Simulation summary

crystal, space group, case, method, remark, average DOS within approximately ±0.4 eV of the Fermi level [states/eV per atom]
monoclinic ZrTi₂PtSi₄, "Pm, No. 6", "Au_Pt, 1 of 4 replaced", r2SCAN+rVV10, -, 0.534
tetragonal Ti₈Ru₃Pd, "P4/mmm, No. 123", "Ti_Ru× (site 1 of 2), calculated in a cell of 48 atoms", DFT (PBEsol), -, 0.982
NiAs-type IrSn, -, -, HSE06 hybrid DFT, -, 0.297
HfNiGe2, P4/nmm, "neutral Ge interstitial, 32-atom cell", r2SCAN+rVV10, -, 0.541
Pt2CuAl, P4/mmm, "In substituting for Cu, 25% In", HSE06 hybrid DFT, -, 0.183
trigonal GaB₂P₃, "P3m1, No. 156", -, DFT (PBEsol), -, 0.086
orthorhombic AgCuIn₄, "Fmmm, No. 69", "Zn_Cu, 1 of 4 replaced", HSE06 hybrid DFT, "doubtful: the average over energy may be far from the value at the Fermi level itself, and can even change the other way", 0.298
C54 TiSi₂, "Fddd, No. 70", "In_Si, 1 of 24 replaced", N12, -, 0.414